First-principles data

- isolated neutral Br–W diatomic system, lowest electronic state found, relative to the separate atoms: scalar-relativistic PBE0 (remark: not checked against measurements; lacks spin-orbit coupling, which matters here) V(r = 1.8 Å) 2.973 eV, V(r = 2 Å) -1.491 eV, V(r = 2.2 Å) -3.210 eV
- isolated neutral Te–W diatomic system, lowest electronic state found, relative to the separate atoms: scalar-relativistic CCSD(T) (remark: not checked against measurements; lacks spin-orbit coupling, which matters here) V(r = 1.8 Å) 7.015 eV, V(r = 2.4 Å) -3.093 eV
- isolated neutral Kr–Nb diatomic system, lowest electronic state found, relative to the separate atoms: scalar-relativistic Hartree-Fock (remark: not checked against measurements) V(r = 0.3 Å) 9282.2 eV, V(r = 0.35 Å) 6189.5 eV, V(r = 0.4 Å) 4328.2 eV, V(r = 0.45 Å) 3165.2 eV, V(r = 0.5 Å) 2277.8 eV, V(r = 0.6 Å) 1228.2 eV
- isolated neutral K–Au diatomic system, lowest electronic state found, relative to the separate atoms: scalar-relativistic MP2 (remark: not checked against measurements; less sure, as one determinant describes the pair poorly) V(r = 0.5 Å) 2058.9 eV